Relaxed structures from a DFT study of Ti on Si's site at the perfect screw dislocation in Si (Fd-3m)

They can include metastable forms and reference structures, such as a clean host or a free molecule. Learned potentials proposed many of the starting structures, and made any amorphous part.

The defect in the dipole's cell (Si575Ti), relaxed in r2SCAN:
576
Lattice="20.3435 -18.8596 1.9249 19.8426 18.8596 -1.9245 0 0 15.3992" pbc="T T T"
Si 28.895 9.81 -0.94
Si 13.283 8.967 -0.696
Si 26.661 9.066 -0.718
Si 13.279 6.611 -0.628
Si 15.501 9.777 -0.558
Si 24.412 13.008 -0.569
Si 17.765 5.879 -0.459
Si 24.446 5.923 -0.515
Si 19.974 9.041 -0.491
Si 22.196 9.844 -0.528
Si 15.499 12.136 -0.534
Si 22.188 12.203 -0.483
Si 17.718 12.937 -0.453
Si 19.984 6.684 -0.444
Si 17.793 3.524 -0.316
Si 17.696 15.293 -0.329
Si 19.909 16.106 -0.3
Si 19.848 18.458 -0.057
Si 15.735 0.365 -0.027
Si 39.057 0.389 -0.002
Si 13.57 -0.453 0.05
Si 5.596 0.441 0.079
Si 28.792 0.519 0.299
Si 34.569 3.537 0.251
Si 24.642 -3.509 0.396
Si 13.503 -2.811 0.362
Si 5.487 2.786 0.355
Si 26.862 -2.702 0.534
Si 11.318 -3.703 0.647
Si 7.72 3.509 0.606
Si 11.306 -6.021 0.725
Si 7.712 5.884 0.7
Si 29.14 -6.668 0.831
Si 30.025 6.67 0.877
Si 30.019 9.028 0.937
Si 9.927 6.654 1.046
Si 9.925 9.019 0.965
Si 9.055 -6.69 1.052
Ti 32.579 2.258 1.065
Si 31.357 -5.894 1.168
Si 31.324 -3.514 1.25
Si 27.773 5.995 1.199
Si 12.16 9.767 1.182
Si 12.206 2.678 1.349
Si 27.758 3.673 1.281
Si 14.411 5.846 1.344
Si 25.549 9.847 1.252
Si 25.546 12.212 1.306
Si 6.763 -2.666 1.38
Si 16.633 6.649 1.439
Si 23.327 6.705 1.418
Si 16.625 9.006 1.383
Si 23.321 9.063 1.38
Si 18.846 9.808 1.431
Si 14.365 12.951 1.358
Si 4.544 -3.488 1.5
Si 33.537 -2.73 1.458
Si 14.427 3.488 1.493
Si 21.107 5.904 1.489
Si 18.837 12.165 1.467
Si 21.056 12.968 1.463
Si 10.286 -0.55 1.603
Si 18.919 2.736 1.642
Si 25.568 2.791 1.55
Si 21.131 3.547 1.624
Si 21.027 15.323 1.597
Si 33.444 -0.349 1.741
Si 23.335 -0.382 1.924
Si 2.196 0.417 1.901
Si 12.405 0.354 1.884
Si 18.989 0.386 1.907
Si 25.499 0.432 1.85
Si 35.699 0.394 1.88
Si 16.782 -0.431 1.956
Si 6.676 -0.34 2.026
Si 19.157 -16.119 2.171
Si 21.37 -15.305 2.199
Si 21.277 -3.538 2.21
Si 16.831 -2.783 2.187
Si 35.619 2.743 2.205
Si 21.349 -12.95 2.33
Si 19.09 -6.694 2.339
Si 21.307 -5.891 2.349
Si 14.619 -3.588 2.292
Si 23.487 -2.724 2.256
Si 4.362 3.575 2.281
Si 16.895 -12.199 2.376
Si 23.567 -12.148 2.405
Si 16.882 -9.846 2.427
Si 23.565 -9.79 2.438
Si 19.103 -9.049 2.381
Si 14.63 -5.943 2.423
Si 14.673 -12.986 2.469
Si 25.788 -6.628 2.511
Si 10.154 -2.773 2.514
Si 12.411 -9.09 2.63
Si 25.785 -8.983 2.575
Si 12.416 -6.742 2.636
Si 28.031 -3.493 2.579
Si 30.989 3.607 2.629
Si 28.024 -5.862 2.697
Si 8.816 2.868 2.652
Si 28.792 0.578 2.83
Si 31.117 5.929 2.779
Si 8.711 0.562 2.929
Si 28.892 9.83 2.92
Si 7.935 -5.869 3.043
Si 11.061 5.851 3.039
Si 32.503 -6.739 3.091
Si 7.946 -3.5 3.156
Si 30.238 -2.762 3.209
Si 28.83 2.884 3.182
Si 11.064 3.484 3.182
Si 13.285 6.638 3.226
Si 26.662 6.716 3.177
Si 13.277 9.001 3.156
Si 26.662 9.073 3.16
Si 24.44 5.931 3.344
Si 15.499 9.798 3.283
Si 22.194 9.837 3.318
Si 15.487 12.162 3.3
Si 24.41 12.997 3.269
Si 34.685 -3.535 3.387
Si 17.759 5.869 3.386
Si 19.979 6.677 3.402
Si 19.972 9.034 3.354
Si 22.188 12.194 3.362
Si 17.711 12.949 3.394
Si 36.912 -2.769 3.525
Si 3.394 -2.719 3.48
Si 15.567 2.699 3.475
Si 17.784 3.513 3.528
Si 24.455 3.576 3.474
Si 17.684 15.306 3.517
Si 22.245 2.768 3.573
Si 19.9 16.111 3.551
Si 26.763 -0.339 3.727
Si 3.241 -0.378 3.815
Si 36.867 -0.416 3.76
Si 15.607 0.356 3.831
Si 22.29 0.417 3.837
Si 32.467 0.416 3.827
Si 39.077 0.393 3.817
Si 19.828 18.461 3.814
Si 13.381 -0.459 3.932
Si 20.1 -0.401 3.862
Si 5.407 0.435 3.896
Si 22.496 -16.093 4.096
Si 18.016 -15.329 4.121
Si 17.95 -3.567 4.128
Si 20.161 -2.753 4.106
Si 30.371 -0.54 4.129
Si 24.632 -3.488 4.243
Si 13.489 -2.803 4.21
Si 5.475 2.794 4.205
Si 34.489 3.503 4.228
Si 18.009 -12.976 4.277
Si 24.689 -12.931 4.332
Si 20.232 -12.177 4.266
Si 20.221 -9.82 4.308
Si 22.444 -9.017 4.349
Si 15.754 -6.722 4.336
Si 22.437 -6.658 4.298
Si 17.972 -5.922 4.258
Si 13.527 -12.234 4.449
Si 15.756 -9.078 4.368
Si 24.659 -5.85 4.392
Si 26.85 -2.666 4.361
Si 32.243 2.745 4.387
Si 26.911 -12.15 4.503
Si 13.537 -9.882 4.51
Si 26.911 -9.795 4.515
Si 11.258 -3.526 4.462
Si 7.659 3.684 4.491
Si 11.264 -5.901 4.561
Si 7.671 6.003 4.565
Si 29.145 -6.683 4.685
Si 29.14 -9.042 4.76
Si 29.999 6.703 4.755
Si 9.929 9.025 4.815
Si 30.009 9.052 4.806
Si 9.049 -6.667 4.912
Si 9.923 6.667 4.891
Si 31.397 -6.015 5.004
Si 31.405 -3.693 5.07
Si 27.79 5.901 5.07
Si 12.158 9.777 5.058
Si 25.532 9.872 5.103
Si 6.773 -2.699 5.2
Si 12.218 2.649 5.227
Si 27.76 3.527 5.2
Si 14.412 5.833 5.19
Si 16.626 9.005 5.222
Si 23.313 9.067 5.233
Si 25.53 12.226 5.162
Si 14.377 12.925 5.228
Si 4.551 -3.505 5.336
Si 33.584 -2.783 5.337
Si 14.438 3.471 5.346
Si 21.098 5.908 5.34
Si 16.634 6.645 5.285
Si 23.317 6.71 5.272
Si 18.85 9.807 5.277
Si 18.841 12.166 5.308
Si 21.063 12.971 5.308
Si 8.692 0.53 5.45
Si 25.547 2.788 5.42
Si 21.038 15.328 5.438
Si 18.909 2.739 5.49
Si 21.12 3.553 5.475
Si 33.658 -0.421 5.647
Si 6.573 -0.374 5.729
Si 18.968 0.387 5.735
Si 25.68 0.442 5.672
Si 35.827 0.374 5.746
Si 16.779 -0.432 5.76
Si 23.457 -0.374 5.767
Si 2.194 0.415 5.797
Si 12.303 0.324 5.878
Si 19.153 -16.117 6.007
Si 21.371 -15.312 6.037
Si 16.824 -2.783 6.028
Si 14.614 -3.591 6.138
Si 21.285 -3.53 6.064
Si 23.5 -2.717 6.115
Si 35.661 2.712 6.079
Si 4.357 3.572 6.134
Si 21.355 -12.956 6.178
Si 16.881 -12.206 6.227
Si 19.098 -9.049 6.234
Si 19.091 -6.693 6.193
Si 21.311 -5.886 6.201
Si 14.657 -13.003 6.329
Si 23.574 -12.155 6.255
Si 16.876 -9.85 6.279
Si 23.566 -9.798 6.287
Si 14.63 -5.945 6.265
Si 25.792 -9.016 6.418
Si 12.407 -6.727 6.44
Si 25.784 -6.654 6.354
Si 28.005 -3.501 6.399
Si 8.825 2.753 6.357
Si 12.405 -9.082 6.457
Si 28.009 -5.868 6.539
Si 10.164 -2.883 6.508
Si 31.109 3.491 6.486
Si 31.13 5.861 6.593
Si 30.36 -0.57 6.65
Si 10.268 -0.577 6.782
Si 28.885 9.831 6.783
Si 7.918 -5.863 6.906
Si 30.253 -2.88 6.914
Si 11.043 5.845 6.881
Si 32.501 -6.727 6.988
Si 7.915 -3.498 7.037
Si 11.032 3.477 7.003
Si 26.648 6.734 6.994
Si 13.285 8.963 6.999
Si 26.652 9.081 6.99
Si 28.902 2.768 7.118
Si 13.281 6.609 7.069
Si 15.505 9.769 7.132
Si 15.506 12.124 7.15
Si 24.412 13.007 7.133
Si 17.765 5.882 7.24
Si 24.436 5.93 7.191
Si 19.974 9.042 7.208
Si 22.197 9.844 7.174
Si 22.187 12.203 7.217
Si 17.722 12.932 7.242
Si 34.702 -3.578 7.262
Si 3.414 -2.722 7.32
Si 15.586 2.709 7.336
Si 24.438 3.575 7.337
Si 19.985 6.685 7.259
Si 36.915 -2.779 7.391
Si 22.231 2.768 7.423
Si 17.797 3.527 7.387
Si 17.703 15.287 7.364
Si 19.914 16.103 7.395
Si 32.396 0.34 7.534
Si 22.285 0.414 7.643
Si 19.855 18.454 7.637
Si 3.373 -0.378 7.67
Si 20.079 -0.402 7.69
Si 26.66 -0.372 7.713
Si 36.871 -0.43 7.659
Si 15.736 0.366 7.674
Si 39.061 0.388 7.694
Si 13.571 -0.451 7.751
Si 5.598 0.437 7.777
Si 22.486 -16.091 7.951
Si 18.032 -15.333 7.969
Si 17.94 -3.564 7.975
Si 20.151 -2.753 7.952
Si 28.778 0.536 7.987
Si 18.012 -12.981 8.122
Si 20.231 -12.178 8.11
Si 22.435 -6.664 8.147
Si 17.964 -5.92 8.108
Si 24.64 -3.507 8.094
Si 13.504 -2.81 8.063
Si 5.49 2.783 8.05
Si 34.521 3.473 8.075
Si 24.691 -12.932 8.191
Si 20.222 -9.823 8.155
Si 15.75 -9.08 8.22
Si 22.443 -9.02 8.196
Si 15.745 -6.723 8.187
Si 24.657 -5.865 8.238
Si 26.86 -2.698 8.232
Si 32.305 2.649 8.249
Si 13.521 -12.227 8.3
Si 11.319 -3.7 8.349
Si 7.721 3.506 8.302
Si 26.905 -12.132 8.401
Si 13.522 -9.863 8.359
Si 26.907 -9.781 8.392
Si 11.306 -6.018 8.428
Si 7.711 5.88 8.399
Si 29.141 -6.675 8.529
Si 29.143 -9.038 8.611
Si 30.02 6.662 8.595
Si 30.024 9.023 8.649
Si 9.926 6.649 8.745
Si 9.924 9.011 8.663
Si 9.052 -6.674 8.765
Si 31.357 -5.909 8.866
Si 27.766 6.005 8.902
Si 12.16 9.753 8.88
Si 31.352 -3.537 8.951
Si 12.205 2.679 9.049
Si 27.76 3.687 8.998
Si 14.41 5.847 9.044
Si 25.548 9.849 8.964
Si 25.544 12.214 9.013
Si 6.763 -2.67 9.084
Si 16.632 6.65 9.139
Si 23.33 6.707 9.129
Si 16.624 9.007 9.083
Si 23.32 9.065 9.087
Si 18.846 9.808 9.131
Si 14.384 12.889 9.062
Si 4.542 -3.489 9.2
Si 33.581 -2.805 9.194
Si 14.426 3.488 9.193
Si 21.109 5.905 9.195
Si 18.836 12.163 9.167
Si 21.055 12.968 9.164
Si 10.285 -0.549 9.304
Si 18.921 2.739 9.35
Si 25.574 2.794 9.259
Si 21.135 3.549 9.34
Si 21.026 15.322 9.297
Si 33.477 -0.461 9.471
Si 23.334 -0.382 9.625
Si 2.201 0.415 9.597
Si 12.405 0.355 9.585
Si 18.989 0.388 9.61
Si 25.499 0.433 9.552
Si 35.701 0.359 9.587
Si 16.783 -0.43 9.658
Si 6.676 -0.343 9.727
Si 19.156 -16.119 9.862
Si 21.368 -15.306 9.89
Si 21.275 -3.54 9.909
Si 16.831 -2.783 9.888
Si 35.664 2.703 9.941
Si 21.347 -12.951 10.028
Si 19.086 -6.701 10.039
Si 21.304 -5.895 10.048
Si 14.619 -3.588 9.993
Si 23.485 -2.725 9.954
Si 4.367 3.573 9.975
Si 16.881 -12.22 10.073
Si 23.566 -12.15 10.104
Si 16.874 -9.861 10.126
Si 23.564 -9.792 10.137
Si 19.096 -9.057 10.081
Si 14.631 -5.944 10.124
Si 14.657 -13.024 10.171
Si 25.785 -6.633 10.209
Si 10.153 -2.772 10.216
Si 12.414 -9.092 10.335
Si 25.783 -8.988 10.273
Si 12.417 -6.743 10.338
Si 28.031 -3.505 10.27
Si 31.181 3.463 10.334
Si 28.022 -5.871 10.393
Si 8.813 2.867 10.352
Si 31.161 5.829 10.444
Si 28.796 0.56 10.502
Si 8.709 0.562 10.63
Si 28.908 9.801 10.64
Si 11.059 5.849 10.74
Si 32.506 -6.758 10.788
Si 7.936 -5.87 10.758
Si 28.928 2.86 10.831
Si 7.946 -3.499 10.865
Si 30.242 -2.79 10.891
Si 11.061 3.483 10.882
Si 13.284 6.635 10.928
Si 26.68 6.706 10.896
Si 13.276 8.998 10.859
Si 26.67 9.065 10.868
Si 15.502 9.784 10.993
Si 22.192 9.839 11.022
Si 15.493 12.142 11.017
Si 24.407 12.998 10.973
Si 34.726 -3.625 11.089
Si 17.757 5.872 11.089
Si 24.454 5.928 11.052
Si 19.978 6.679 11.105
Si 19.97 9.035 11.057
Si 22.185 12.196 11.065
Si 17.714 12.941 11.099
Si 36.928 -2.793 11.227
Si 3.393 -2.72 11.181
Si 15.565 2.699 11.176
Si 17.78 3.515 11.232
Si 24.49 3.573 11.197
Si 17.69 15.297 11.225
Si 22.268 2.769 11.285
Si 19.902 16.108 11.256
Si 26.768 -0.346 11.42
Si 3.24 -0.379 11.516
Si 36.886 -0.439 11.453
Si 15.606 0.357 11.532
Si 22.296 0.417 11.541
Si 32.498 0.354 11.515
Si 39.091 0.381 11.515
Si 19.83 18.458 11.519
Si 13.38 -0.459 11.632
Si 20.105 -0.4 11.564
Si 5.406 0.435 11.597
Si 22.503 -16.095 11.785
Si 18.037 -15.344 11.823
Si 17.951 -3.569 11.828
Si 20.163 -2.753 11.806
Si 30.38 -0.572 11.787
Si 24.631 -3.492 11.939
Si 13.489 -2.804 11.911
Si 5.472 2.794 11.905
Si 34.527 3.478 11.926
Si 18.008 -12.988 11.975
Si 24.688 -12.934 12.03
Si 20.228 -12.181 11.964
Si 20.22 -9.823 12.007
Si 22.442 -9.02 12.048
Si 15.755 -6.727 12.036
Si 22.435 -6.661 11.997
Si 17.972 -5.924 11.958
Si 13.541 -12.247 12.149
Si 15.757 -9.084 12.069
Si 24.657 -5.855 12.09
Si 26.849 -2.675 12.05
Si 26.91 -12.154 12.202
Si 13.54 -9.893 12.211
Si 26.908 -9.8 12.214
Si 11.257 -3.528 12.162
Si 32.323 2.657 12.184
Si 7.657 3.684 12.191
Si 11.265 -5.904 12.263
Si 7.67 6.003 12.265
Si 29.139 -6.696 12.382
Si 29.137 -9.052 12.458
Si 30.068 6.583 12.477
Si 9.928 9.025 12.517
Si 30.04 8.967 12.506
Si 9.056 -6.686 12.622
Si 9.922 6.667 12.592
Si 31.394 -6.04 12.698
Si 31.4 -3.725 12.758
Si 27.831 5.864 12.774
Si 12.157 9.776 12.761
Si 25.534 9.868 12.805
Si 6.771 -2.695 12.903
Si 12.215 2.649 12.927
Si 27.895 3.49 12.913
Si 14.409 5.833 12.892
Si 16.625 9.003 12.933
Si 23.315 9.065 12.933
Si 25.532 12.223 12.862
Si 14.374 12.918 12.942
Si 4.549 -3.504 13.039
Si 33.606 -2.882 13.008
Si 14.434 3.471 13.047
Si 21.101 5.907 13.039
Si 16.631 6.644 12.99
Si 23.321 6.708 12.973
Si 18.848 9.807 12.98
Si 18.84 12.165 13.015
Si 21.061 12.972 13.012
Si 25.638 2.783 13.125
Si 21.037 15.329 13.143
Si 8.69 0.531 13.151
Si 18.911 2.738 13.189
Si 21.123 3.552 13.174
Si 33.704 -0.551 13.272
Si 6.571 -0.371 13.432
Si 35.835 0.35 13.432
Si 18.969 0.386 13.434
Si 25.699 0.436 13.374
Si 16.779 -0.434 13.46
Si 23.47 -0.374 13.468
Si 2.195 0.414 13.5
Si 12.301 0.324 13.578
Si 19.19 -16.128 13.696
Si 21.394 -15.315 13.732
Si 16.823 -2.785 13.727
Si 35.734 2.697 13.742
Si 14.613 -3.595 13.837
Si 21.29 -3.53 13.763
Si 23.506 -2.717 13.814
Si 4.359 3.573 13.837
Si 21.355 -12.96 13.876
Si 16.883 -12.214 13.925
Si 19.099 -9.051 13.933
Si 19.092 -6.694 13.892
Si 21.312 -5.887 13.9
Si 14.665 -13.023 14.034
Si 23.573 -12.158 13.954
Si 16.878 -9.856 13.979
Si 23.562 -9.803 13.986
Si 14.63 -5.95 13.964
Si 25.788 -9.024 14.117
Si 12.407 -6.736 14.139
Si 25.775 -6.665 14.053
Si 27.981 -3.527 14.091
Si 8.822 2.754 14.059
Si 12.408 -9.093 14.155
Si 27.997 -5.886 14.235
Si 10.163 -2.884 14.207
Si 30.288 -0.639 14.288
Si 31.19 5.725 14.352
Si 10.267 -0.578 14.481
Si 31.39 3.295 14.457
Si 7.919 -5.865 14.603
Si 30.226 -2.928 14.593
Si 11.043 5.846 14.583
Si 32.497 -6.728 14.691
Si 7.916 -3.499 14.736
Si 11.03 3.478 14.704
Si 26.665 6.716 14.685
Si 29.033 2.748 14.88
Si 34.699 -3.583 14.97
Si 3.413 -2.72 15.023
Si 32.349 0.277 14.981
Si 15.583 2.707 15.034
Si 24.461 3.567 15.017
Si 36.913 -2.782 15.095
Si 22.246 2.766 15.112
Si 22.29 0.413 15.34
Si 3.371 -0.376 15.375
Si 20.082 -0.402 15.387
Si 26.671 -0.377 15.419
Si 36.866 -0.432 15.357
Si 22.489 -16.092 15.656
Si 18.083 -15.339 15.652
Si 17.942 -3.564 15.673
Si 20.154 -2.753 15.65
Si 18.016 -12.984 15.821
Si 20.233 -12.179 15.809
Si 22.435 -6.664 15.848
Si 17.965 -5.92 15.807
Si 24.69 -12.931 15.891
Si 20.224 -9.823 15.855
Si 15.752 -9.08 15.919
Si 22.444 -9.021 15.896
Si 15.746 -6.724 15.886
Si 24.657 -5.866 15.939
Si 13.523 -12.229 15.998
Si 26.906 -12.13 16.101
Si 13.525 -9.865 16.057
Si 26.908 -9.779 16.093
Si 29.144 -9.033 16.312
